## am-HfO2 with a surface OH concentration of 6.7 per nm², surface O atom (bonded to O and 3 Hf; 4.6 Å below the adsorbate-free surface's top heavy atom; one of 2 alike) beside reacted XeF2 (split into Xe (with no bond to the surface) and 2 × F (on Hf)), surface coverage 0.84 nm⁻²
r²SCAN+rVV10 results
remark: one small patch, and a learned potential made the glass; other products may be lower
bond length O-O: 1.46 Å
shortest bond length O-Hf: 2.26 Å
longest bond length O-Hf: 2.47 Å

## α-quartz SiO2, O_i–Sn_Si center, charge state 0, C1 symmetry
PBEsol at r²SCAN's lattice results
bond length O-O (at the defect): 1.502 Å

## monoclinic Ga2O3, O_i–Ti_Ga center, charge state +1, 6-fold coordinated Ga site and 3-fold coordinated O site, C1 symmetry
HSE06 at r²SCAN's lattice results
bond length O-O (at the defect): 1.446 Å

## am-InGaZnO4 with a surface OH concentration of 6.9 per nm², O atom (bonded to O, and to O of the surface) of intact adsorbed O3, surface coverage 0.86 nm⁻²
r²SCAN+rVV10 results
remark: one small patch, and a learned potential made the glass; the surface is metastable, as it has a lower form; a bond of the surface opens
bond length O-O: 1.37 Å
bond length O-O (to the surface): 1.49 Å
height above the adsorbate-free surface's top heavy atom: 0.8 Å